{"formula": "Cl4HfI2In2", "sg": "C2/m", "xc": "r2SCAN+rVV10", "effective mass of holes in the b direction [m_e]": 0.30, "effective hole mass 19° away from the [101] direction [m_e]": 0.83, "effective hole mass 12° away from the [10−1] direction [m_e]": 3.7}
{"formula": "Br8MnPb2Sn", "sg": "P2/m", "xc": "r2SCAN+U+rVV10", "effective mass of holes in the b direction [m_e]": 0.61, "effective mass of holes at 16° to the ab-plane normal [m_e]": 1.1, "m* of holes at 16° from the a-axis [m_e]": 3.7}
{"formula": "AgNaSe", "sg": "P4/nmm", "xc": "r²SCAN", "hole effective mass m_h* in the (001) plane [m_e]": 0.52, "hole mass parallel to the c-axis [m_e]": 1.6}
{"formula": "Br6Ga2I2Mn", "sg": "C2/m", "xc": "r2SCAN+U+rVV10", "effective mass of holes in the b direction [m_e]": 1.7, "m* of holes at 19° from the a-axis [m_e]": 8.0, "effective mass of holes at 19° to the ab-plane normal [m_e]": 19}
{"formula": "C28H24N2O4S2", "sg": "P-1", "xc": "r2SCAN+rVV10", "effective mass of holes in the b direction [m_e]": 1.1}
{"formula": "Ba2IO6Rb", "sg": "R-3", "xc": "r²SCAN", "hole effective mass m_h* in the (001) plane [m_e]": 2.7, "hole mass parallel to the c-axis [m_e]": 3.5}
{"formula": "C12H11N3O5", "sg": "P2_1", "xc": "r2SCAN+rVV10", "effective mass of holes in the b direction [m_e]": 1.6}
{"formula": "Cs2AcPuS4", "sg": "P2/m", "xc": "r2SCAN+rVV10", "effective mass of holes in the b direction [m_e]": 2.6, "m* of holes at 6° from the a-axis [m_e]": 5.0, "effective mass of holes at 6° to the ab-plane normal [m_e]": 17}
{"formula": "N2OTaY", "sg": "Pnma", "xc": "r²SCAN", "hole eff. mass (a direction) [m_e]": 0.18, "hole mass parallel to the c-axis [m_e]": 0.55, "effective mass of holes in the b direction [m_e]": 14}
{"formula": "Na3LiZr2S6", "sg": "C2/m", "xc": "r²SCAN", "effective mass of holes in the b direction [m_e]": 0.64, "hole eff. mass (a direction) [m_e]": 0.64, "effective hole mass along the ab-plane normal [m_e]": 5.6}
{"formula": "CeO2PmTe", "sg": "I4mm", "xc": "r²SCAN", "hole effective mass m_h* in the (001) plane [m_e]": 25, "hole mass parallel to the c-axis [m_e]": 18}
{"formula": "As2LiNbO6", "sg": "C2", "xc": "r²SCAN", "m* of holes at 15° from the a-axis [m_e]": 3.5, "effective mass of holes at 15° to the ab-plane normal [m_e]": 3.7, "effective mass of holes in the b direction [m_e]": 8.1}
{"formula": "C5H13ClN2O", "sg": "P2_1", "xc": "r2SCAN+rVV10", "effective mass of holes in the b direction [m_e]": 4.7, "hole eff. mass (a direction) [m_e]": 20}
{"formula": "BaCuSe3Y", "sg": "Cmcm", "xc": "r2SCAN+rVV10", "hole eff. mass (a direction) [m_e]": 0.40, "hole mass parallel to the c-axis [m_e]": 1.1, "effective mass of holes in the b direction [m_e]": 1.4}
{"formula": "Br2ErGeTb", "sg": "P3m1", "xc": "r2SCAN+rVV10", "hole effective mass m_h* in the (001) plane [m_e]": 0.71, "hole mass parallel to the c-axis [m_e]": 16}
{"formula": "NaO8PuSW", "sg": "I-4", "xc": "r²SCAN", "hole effective mass m_h* in the (001) plane [m_e]": 29}